formula; space group; system; observed; theory; result
1T-SnSSe; -; -; -; PBEsol+D3(BJ); hole conductivity effective mass (directional harmonic mean) 0.531 m_0
antifluorite sodium sulfide; -; -0.5% (001) biaxial strain; -; GW (G0W0@PBE); calculated energy band gap 4.20 eV
WMoN2; P3m1; -; -; PBEsol; atomic volume 10.0 Å^3/atom
tetragonal calcium chloride; -; -; CaCl2 (Pnnm): density 2.1 g/cm³ (298 K); r2SCAN; "lattice parameter a 6.406 angstrom; lattice parameter c 4.170 angstrom; density 2.154 g/cm^3; mean distance to the closest neighbouring atom 2.744 angstrom; shortest Cl–neighbor distance in the first coordination shell 2.744 angstrom; maximum distance from Cl to its first-shell neighbors 2.745 angstrom"